Calculated properties

r2SCAN+rVV10 run on wurtzite AlN alloyed with Dy at 25% of the cation sites, zero stress, one Al36Dy12N48 special quasirandom structure (SQS), single-domain (remark: not checked against measurements) finished: 33 component of the piezoelectric stress tensor e = 1.82 C m⁻², 31 component of the piezoelectric stress tensor e = -0.73 C m⁻², 15 component of the piezoelectric stress tensor e = -0.40 C m⁻², piezoelectric stress constant e31,f of a clamped thin film = -1.54 C m⁻²
RPBE//rev-vdW-DF2 run on CH2CH* dissociation to CH2C* and H* on NiSi(010) with mixed Ni/Si termination (indexed with b < a < c) (remark: not checked against measurements) finished: ΔE of reaction with adsorbates at infinite separation = -0.06 eV
HSE06 on r2SCAN geometries run on low-density non-crystalline InGaZnO4 (mass density 4.75 g/cm³), O atom (bonded to 1 In, 1 Ga and 2 Zn at 1.89 to 2.26 Å), pristine structure from quench run 2 (remark: such values missed their lab check; a learned potential made the glass) finished: ¹⁷O quadrupolar coupling constant C_Q = -3.27 MHz
r2SCAN on rescaled PBEsol geometries run on cobalt (space group #194), freestanding 0.99 nm thick membrane with (0001) surface orientation, made, 5-layer slab at 300 K, current in the [1-100] direction (remark: not checked against measurements; a lower magnetic state may have been missed) finished: Sharvin conductance per unit width with E_F shifted by -0.2 eV = 13.3 G₀/nm, Sharvin conductance per unit width with E_F shifted by -0.1 eV = 14.6 G₀/nm, Sharvin conductance per unit width with E_F shifted by +0.1 eV = 14.6 G₀/nm, Sharvin conductance per unit width with E_F shifted by +0.2 eV = 14.2 G₀/nm